Computed values

| Crystal | Space group | Case | Theory | Remark | Result | measured |
|---|---|---|---|---|---|---|
| monoclinic XeC2O4F2 | C2/m, no. 12 | - | rVV10 | without LO-TO splitting | highest-frequency Γ mode without LO–TO splitting 2280 1/cm | - |
| SrCa3Ir2Ag2N2 | Pmma | - | PET-MAD-S 1.6 (machine-learned potential) | - | GH 36.50 GPa; Hill-averaged Young's modulus 94.24 GPa; max. Γ phonon freq. (computed cell) 808.5 1/cm; ΔE vs. Fmmm order -3.836 meV atom⁻¹; ν (Hill average) 0.291; isotropic aggregate VP 4.275 km s⁻¹ | - |
| MnCo8 | I4/mmm | - | DFT-r2SCAN | - | mean atomic volume 11.1 Å3/atom | - |
| rhombohedral LiFeHfSnO6 | R3, no. 146 | - | DFT-HSE06 | not the ground state | maximum spin magnetic moment on a single atom 4.188 Bohr magnetons | - |
| Xe | Im-3m | at 2 GPa | HSE06+BSE | - | ground-state direct-exciton binding energy 0.796 eV; lowest bright exciton energy 6.717 eV; refractive index at 589 nm including excitonic effects 1.795 | Xe (fcc, Fm-3m) at ambient pressure: exciton binding energy = 1.02 eV (Wannier series Rydberg from n>1 states; n=1 exciton deviates, exciton series spectra); Xe (solid, Fm-3m) at ambient pressure: refractive index = 1.443 (at 546.1 nm, solid at the triple point) |
| CsCl-type CoSi | Pm-3m | -1.6% uniaxial strain along [001] | PBEsol+DMFT | - | highest long-lived on-site d-electron moment in the paramagnetic (PM) phase 0.256 Bohr magnetons; maximum short-time (τ = 0) d-shell moment 1.313 Bohr magnetons; quasiparticle mass enhancement factor m*/mb 1.457 | - |
| orthorhombic AgTlMnTe2 | F222, no. 22 | - | DFT-PBEsol | doubtful | conduction-band effective mass 0.41 m0 | - |
| FeRhPt | I4mm | +2.4% shear strain between [001] and [100] | PBEsol+DMFT | not the ground state | highest long-lived on-site d-electron moment in the paramagnetic (PM) phase 2.247 Bohr magnetons; maximum short-time (τ = 0) d-shell moment 2.636 Bohr magnetons | - |
| tetragonal Fe4PtPd2Ni3 | P4mm, no. 99 | - | DFT-HSE06 | - | total magnetic moment per atom 1.64 μB per atom | - |
| orthorhombic YNiLi | Pmma, no. 51 | at the lattice parameters of YNiCu | DFT-PBEsol | - | calculated bandgap energy 0.00 eV | - |
| Cd3Hg2Zn3S8 | P3m1 | -1.5% uniaxial strain along [0001], other dimensions held | DFT-PBEsol | - | orientationally averaged effective hole mass (harmonic average) 0.275 m0; ΔE vs. the undeformed cell 2.174 meV atom⁻¹; longitudinal stress in uniaxial tension (+) or compression (−) -1.814 GPa | - |
| cubic RhPtAl2 | Fm-3m, no. 225 | - | DFT-HSE06 | - | calculated bandgap energy 0.00 eV | - |
| cubic Ba2OsCoO6 | Fm-3m, no. 225 | - | DFT-r2SCAN | not the ground state; doubtful: the cell isn't fully relaxed | electronic DOS in a window of about ±0.2 eV centered on the Fermi energy 0.930 states/eV per atom; spin polarisation of the electronic states near the Fermi level 9.52 %; maximum spin magnetic moment on a single atom 2.742 Bohr magnetons | - |
| tetragonal Ge2CdBi2 | I4/mmm, no. 139 | - | DFT-HSE06 | - | formation energy 0.27 eV per atom | - |
| RbKPb2P2 | P3m1 | - | DFT-HSE06 | - | mean atomic volume 32.5 Å3/atom | - |
| monoclinic Ag2CO3 | - | uniaxially strained by -0.75% along [100] | BEEF-vdW | doubtful | orientationally averaged effective hole mass (harmonic average) 1.267 m0 | - |
| Mo2Ga2C | P63/mmc | +1.6% uniaxial strain along [0001], other dimensions held | DFT-r2SCAN | - | average nearest-neighbor distance 2.275 Å; d_min(C–first shell) 2.122 Å; first-shell C bond distance (max.) 2.122 Å | - |
| cubic MgCo3V4O12 | Im-3, no. 204 | - | PBEsol+DMFT | - | calculated bandgap energy 0.00 eV | - |
| cubic FeIr3 | Pm-3m, no. 221 | uniaxially strained by +0.8% along [001] | DFT (LDA) | - | total magnetic moment per atom 0.00 μB per atom | - |
| cubic CrCd3Te4 | P-43m, no. 215 | - | DFT-r2SCAN | - | mean atomic volume 34.3 Å3/atom | - |
| tetragonal BaZrPb2O6 | P4mm, no. 99 | - | DFT-PBEsol | - | mean atomic volume 15.1 Å3/atom | - |
| trigonal SbNi8CuSn2 | P3m1, no. 156 | - | DFT-HSE06 | doubtful: it includes the strain energy of another functional's geometry | formation energy -0.13 eV per atom | - |
| monoclinic Ga3SbN2As2 | Pm, no. 6 | - | DFT-HSE06 | doubtful: it includes the strain energy of another functional's geometry | formation energy -0.09 eV per atom | - |
| Ga7N2P2Sb3 | R3m | - | vdW-DF2 | doubtful: it includes the strain energy of another functional's geometry | formation energy 0.09 eV per atom | - |
| Cu8SnGe | P422 | +1% uniaxial strain along [110] | DFT-PBEsol | - | electronic DOS in a window of about ±0.2 eV centered on the Fermi energy 0.269 states/eV per atom; ΔE vs. the undeformed cell 0.409 meV atom⁻¹; longitudinal stress in uniaxial tension (+) or compression (−) 1.109 GPa | - |
| cubic LiRu3C | Pm-3m, no. 221 | - | DFT (LDA) | doubtful: it includes the strain energy of another functional's geometry | formation energy 0.32 eV per atom | - |
| hexagonal Sc5Ni | P63/mmc, no. 194 | - | DFT-PBEsol | - | formation energy 0.00 eV per atom | - |
| trigonal ordered SnHgSe0.5Te1.5 | P3m1, no. 156 | - | rev-vdW-DF2 | - | cell length a 4.441 Å; lattice parameter c 17.53 Å; mass density 6.101 g/cm³; average nearest-neighbor distance 2.847 Å | - |
| CaGe2S3 | P-3m1 | - | DFT-HSE06 | - | formation energy -0.82 eV per atom | - |
| Ca2LuPt7P3 | I-4m2 | - | MACE-MPA-0 (machine-learned potential) | - | mean atomic volume 17.6 Å3/atom | - |
| monoclinic K2ZnCl4 | C2/m, no. 12 | - | DD-RSH-CAM | - | calculated bandgap energy 7.44 eV | - |
| tetragonal Pd4Cd3Al | I4/mmm, no. 139 | - | N12 | doubtful: it relaxed to a cell whose proportions differ from the given one's by over 8% | electronic DOS in a window of about ±0.2 eV centered on the Fermi energy 0.393 states/eV per atom | - |